Computed values

Formula & Symmetry & System & Theory & Longitudinal (P-wave) modulus fed into AMSET [GPa] \\
\hline
orthorhombic LiSbSr & Pnma & - & strained cells' stresses (r2SCAN) & 73 \\
InGeTe3 & R-3 & temperature: 600, bands: hse06, carriers: electrons, doping: 19 & strained cells' stresses (r2SCAN+rVV10) & 47 \\
chalcopyrite silver aluminum disulfide & I-42d & - & strained cells' stresses (r2SCAN) & 97 \\
hexagonal BaKSb & P-62m & - & strained cells' stresses (r2SCAN+rVV10) & 44 \\
orthorhombic magnesium orthovanadate & Cmce & - & strained cells' stresses (r2SCAN) & 215 \\
lapieite (CuNiS3Sb) & - & temperature: 600, carriers: electrons, doping: 19 & strained cells' stresses (r2SCAN+rVV10) & 99 \\
corundum-type indium sesquioxide & R-3c & - & strained cells' stresses (r2SCAN) & 268 \\
tetragonal BeGeP2 & I-42d & - & strained cells' stresses (r2SCAN) & 186 \\
orthorhombic P2S6Tl2 & Immm & temperature: 600, carriers: holes, doping: 19 & strained cells' stresses (r2SCAN+rVV10) & 38 \\
wurtzite CdS & P63mc & - & strained cells' stresses (r2SCAN+rVV10) & 84 \\
orthorhombic AlNOZn & Pmc2_1 & - & strained cells' stresses (r2SCAN) & 259 \\
orthorhombic BeO3Zn2 & Cmc2_1 & temperature: 600, bands: hse06, carriers: electrons, doping: 19 & strained cells' stresses (r2SCAN+rVV10) & 266 \\
orthorhombic Ni3S8Ta2 & Pbam & - & strained cells' stresses (r2SCAN) & 79 \\
monoclinic AsMgPSn & Cc & temperature: 600, bands: hse06, carriers: electrons, doping: 19 & strained cells' stresses (r2SCAN+rVV10) & 95 \\
wurtz-kesterite Li2S4SnZn & - & - & strained cells' stresses (r2SCAN+rVV10) & 70 \\
tetragonal Ag2GeMgS4 & P-42m & - & strained cells' stresses (r2SCAN) & 84 \\
2H-LiNbSe2 & - & - & strained cells' stresses (r2SCAN+rVV10) & 146 \\
rock-salt strontium monotelluride & - & - & strained cells' stresses (r2SCAN+rVV10) & 68 \\
tetragonal Ge2O6Zr & P4_2/mnm & temperature: 900, bands: hse06, carriers: holes, doping: 19 & strained cells' stresses (r2SCAN+rVV10) & 400 \\
monoclinic MgO4Zn3 & Cm & - & strained cells' stresses (r2SCAN+rVV10) & 203 \\
alpha-silver orthovanadate & - & - & strained cells' stresses (r2SCAN) & 89 \\
cubic Mg3O4Zn & Pm-3m & - & strained cells' stresses (r2SCAN+rVV10) & 338 \\
rhombohedral SbSiTe3 & R-3 & temperature: 300, bands: hse06, carriers: electrons, doping: 19 & strained cells' stresses (r2SCAN+rVV10) & 43 \\
K2WO4 & C2/m & - & strained cells' stresses (r2SCAN+U) & 46 \\
monoclinic BeHg2Te3 & Cc & - & strained cells' stresses (r2SCAN+rVV10) & 75 \\
chalcopyrite BeP2Sn & - & - & strained cells' stresses (r2SCAN) & 150 \\
hexagonal KSbSn & P6_3mc & - & strained cells' stresses (r2SCAN) & 44 \\
monoclinic HfO4Sn & P2/c & temperature: 600, bands: hse06, carriers: electrons, doping: 19 & strained cells' stresses (r2SCAN) & 316 \\
monoclinic AlBi3S6 & P2_1/m & temperature: 600, bands: hse06, carriers: holes, doping: 19 & strained cells' stresses (r2SCAN+rVV10) & 80 \\
Ca2Ni3O8 & C2/m & - & strained cells' stresses (r2SCAN+U) & 228 \\
Cd3ZnSe4 & P-43m & - & strained cells' stresses (r2SCAN+rVV10) & 80 \\
WSeS & Pnma & temperature: 300, bands: hse06, carriers: holes, doping: 19 & strained cells' stresses (r2SCAN+rVV10) & 106 \\